At the r²SCAN level, A-type gadolinium oxide (uniaxial strain ∥ [1$\bar{1}$00]: -1.5%) shows a lowest optical phonon at the zone centre (negative if imaginary) of 103.7 cm⁻¹. According to PET-MAD-S 1.6 (machine-learned potential), scheelite-type zirconium germanate ((110) biaxial strain, ε = +1.2%) has an energy relative to the unstrained cell of 3.391 meV/atom and a mean in-plane stress, positive in tension of 4.256 GPa. According to EAM (force field), rhombohedral NiW (space group R$\bar{3}$m) has an elastic constant C44 of 42.05 GPa, a Poisson's ratio (Hill average) of 0.397, a longitudinal speed of sound in a polycrystal of 3.545 km/s, a transverse speed of sound in a polycrystal of 1.464 km/s and an elastic Debye temperature of 202.7 K. According to rVV10, tetragonal AuInO$_2$ (space group P4/mmm) has a density of states within about 0.2 eV of the Fermi level of 0.494 states/eV per atom and a mean Fermi velocity of 2.513 10⁵ m/s. According to PET-OMat-S (machine-learned potential), hexagonal La2O3 (space group P-3m1) (+1% biaxial strain in the (0001) plane) has an energy relative to the unstrained cell of 2.141 meV/atom and a mean in-plane stress, positive in tension of 2.032 GPa. According to r²SCAN, tetragonal Mg$_2$CrMoO$_8$ (space group I$\bar{4}$m2) (remark: doubtful) has an energy of formation of -2.3 eV/atom. According to DFT-LDA, trigonal CdB$_2$I$_8$ (space group P$\bar{3}$m1) (remark: doubtful) has a hole mass (harmonic mean over directions) of 1.072 m_e. According to MACE-MPA-0 (machine-learned potential), InBNP (space group P3m1) (on the lattice of GaBNP) has a bulk modulus of 149 GPa. At the r²SCAN level, a two-dimensional (2D) nanosheet of ZrSSe (remark: doubtful) shows an ionization energy of 6.2 eV. At the GGA-PBEsol level, monoclinic TiZrMoSi$_6$ (space group P2) shows a theoretical band gap of 0.0 eV. According to EAM (force field), tetragonal Fe$_2$Co$_3$Pt$_7$Ni$_2$ (space group P4mm) has a volume of 13 Å³/atom. When unstrained GaAs (F-43m) is measured, the hole mass is 0.48 m_e. According to GGA-PBE, zinc-blende GaAs (space group F-43m) (-3% biaxial strain in the (001) plane) (remark: doubtful: the gap is so narrow that the bands may be inverted) has a hole mass (harmonic mean over directions) of 0.046 m_e. At the DFT-LDA level, monoclinic ordered Hf$_{0.5}$Ti$_{0.5}$I$_4$ (space group P2) shows a volume of 36 Å³/atom. According to PET-OMAD-S (machine-learned potential), monoclinic HgZnGaSb$_2$ (space group P2/m) has a volume of 25 Å³/atom. At the DFT-LDA level, rock-salt aluminum arsenide (space group Fm$\bar{3}$m) shows a density of states within about 0.2 eV of the Fermi level of 0.428 states/eV per atom and a mean Fermi velocity of 7.395 10⁵ m/s. At the DFT-LDA level, tetragonal ordered Cd$_{0.5}$Zn$_{0.5}$O (space group P$\bar{4}$m2) shows a lowest optical phonon at the zone centre (negative if imaginary) of 91.51 cm⁻¹. At the MACE-MPA-0+D3(BJ) (machine-learned potential) level, Ru2PtNiGe4 (space group Pm) shows an energy of formation of -0.4 eV/atom. At the r²SCAN level, hexagonal Ni$_7$Al$_2$Si$_2$ (space group P$\bar{6}$m2) (remark: doubtful: it includes the strain energy of another functional's geometry) shows an energy of formation of -0.5 eV/atom. At the PET-OMat-S (machine-learned potential) level, tetragonal ZrRuPtSi$_2$ (space group I$\bar{4}$m2) shows a lowest optical phonon at the zone centre (negative if imaginary) of 87.23 cm⁻¹. According to SevenNet-l3i5 (machine-learned potential), rhombohedral SrHfO$_2$F$_2$ (space group R3m) has an elastic constant C44 of 70.24 GPa, a Poisson's ratio (Hill average) of 0.321, a longitudinal speed of sound in a polycrystal of 5.197 km/s, a transverse speed of sound in a polycrystal of 2.667 km/s and an elastic Debye temperature of 372.9 K. According to GGA-PBEsol, B6N3AsP2 (space group Cm) (+3% biaxial strain in the (001) plane, other dimensions held) has a mean distance to the nearest neighbour of 1.706 Å, a shortest distance from B to its first shell of neighbours of 1.580 Å and a longest distance from B to its first shell of neighbours of 1.943 Å. According to DFT-LDA, Al8NAs4Sb3 (space group P3m1) has a volume of 23 Å³/atom. At the GGA-PBEsol level, Suzuki-type Na$_6$MnCl$_8$ (uniaxial strain ∥ [110]: -3%) shows a largest spin moment on one atom of 4.333 μB, an energy relative to the unstrained cell of 2.095 meV/atom and a uniaxial stress, positive in tension of -0.979 GPa. Measurements on unstrained MoRh (phase not stated) find a band gap of 0 eV (a metal, no gap). According to GGA-PBEsol, rhombohedral MoRh (space group R$\bar{3}$m) ((0001) biaxial strain, ε = -1%) has a theoretical band gap of 0.0 eV.